- MnB2 in P6/mmm, -2.4% biaxial strain in the (11-20) plane: r²SCAN (remark: not the ground state) mean density of states in a window of roughly ±0.2 eV centred on E_F 0.431 states/eV per atom, mean Fermi speed 3.940 10⁵ m/s, spin polarization ratio near the Fermi energy 27.28 %, maximum site-projected spin moment 2.543 Bohr magnetons; vs lab value: unstrained MnB2 (P6/mmm): ordered moment = 2.6 μB (for Mn, 77 K)
- InCo₄Fe₂Si in R3̄m, #166: GGA-PBEsol (remark: doubtful) mean density of states in a window of roughly ±0.2 eV centred on E_F 0.462 states/eV per atom, spin polarization ratio near the Fermi energy -16.21 %
- TiPtSi in F4̄3m, #216: r²SCAN (remark: doubtful) mean density of states in a window of roughly ±0.2 eV centred on E_F 0.824 states/eV per atom, spin polarization ratio near the Fermi energy 70.27 %
- Cd₃PSb in P3m1, #156, at 2 GPa: revPBE+D3(BJ) mean density of states in a window of roughly ±0.2 eV centred on E_F 0.257 states/eV per atom
- Pb₃GeSi₆ in R3m, #160: GGA-PBE (remark: doubtful) mean density of states in a window of roughly ±0.2 eV centred on E_F 0.126 states/eV per atom
- indium suboxide in Pn3̄m, #224: WC mean density of states in a window of roughly ±0.2 eV centred on E_F 0.545 states/eV per atom
- Sn₂Ga in Fm3̄m, #225: r²SCAN (remark: doubtful) mean density of states in a window of roughly ±0.2 eV centred on E_F 0.574 states/eV per atom, mean Fermi speed 10.72 10⁵ m/s
- PdNi2Sn in Fm-3m: DFT-LDA mean density of states in a window of roughly ±0.2 eV centred on E_F 0.586 states/eV per atom, mean Fermi speed 5.715 10⁵ m/s
- Hg₂SSe in R3̄m, #166: GGA-PBEsol mean density of states in a window of roughly ±0.2 eV centred on E_F 0.484 states/eV per atom, mean Fermi speed 5.589 10⁵ m/s
- LuPtSn2 in P4/mmm: rSCAN mean density of states in a window of roughly ±0.2 eV centred on E_F 0.421 states/eV per atom, mean Fermi speed 7.480 10⁵ m/s
- KCs in Pm3̄m, #221: LAK mean density of states in a window of roughly ±0.2 eV centred on E_F 0.900 states/eV per atom, mean Fermi speed 4.714 10⁵ m/s
- MoZrN₂ in P4/mmm, #123: RPBE mean density of states in a window of roughly ±0.2 eV centred on E_F 0.666 states/eV per atom, mean Fermi speed 4.779 10⁵ m/s
- PtNi3Ge2Si2 in Pm, +1.5% biaxial strain in the (001) plane: GGA-PBEsol mean density of states in a window of roughly ±0.2 eV centred on E_F 0.299 states/eV per atom
- CoNiGeSi in Pmm2, -3% biaxial strain in the (100) plane: DFT-LDA (remark: doubtful: the average over energy may be far from the value at the Fermi level itself, and can even change the other way) mean density of states in a window of roughly ±0.2 eV centred on E_F 0.566 states/eV per atom
- AlCrTi₄N₂ in P6̄m2, #187, uniaxial [0001] strain of +0.5%: WC mean density of states in a window of roughly ±0.2 eV centred on E_F 0.645 states/eV per atom, spin polarization ratio near the Fermi energy 0.82 %, maximum site-projected spin moment 2.459 Bohr magnetons
- zirconium diselenide in Fm3̄m, #225: GGA-PBE (remark: doubtful) mean density of states in a window of roughly ±0.2 eV centred on E_F 0.471 states/eV per atom